Au2TlGa3 (No. 42)
functional: PBE+D3(BJ)
remark: doubtful: it includes the strain energy of another functional's geometry
formation energy: -0.04 eV atom⁻¹

InAlP2, (11-20) film, about 8 Å thick ({110} on the underlying cubic axes), with Sb for the outermost P
functional: optB88-vdW
CBM depth below vacuum: 3.98 eV

Te5Se (C2), (100) surface, 11.8 Å film
functional: DFT-LDA
ionization energy: 5.24 eV

SnSb2Te4 (R-3m)
functional: rev-vdW-DF2
remark: doubtful: the gap is so narrow that the bands may be crossed or inverted
calculated energy band gap: 0.08 eV

MgAl2H8, neutral Al vacancy (VAl) in a sheet, 44-atom supercell
functional: PBE+D3(BJ)
remark: doubtful
CBM depth below vacuum: 4.46 eV

BiSb3SeTe5 (No. 8), neutral Sb vacancy (VSb) (site 3 of 3), 30-atom cell, μ_i = μ_i(pure element)
functional: r2SCAN+rVV10
energy of formation: 2.05 eV

TiTaNbC3 (No. 107)
functional: r²SCAN
lattice constant a: 3.137 Å
c-axis length: 13.28 Å

face-centered cubic Au, neutral C interstitial (C_i), 27-atom cell, μ_i = μ_i(pure element)
functional: PET-OMat-S (machine-learned potential)
energy of formation: 3.97 eV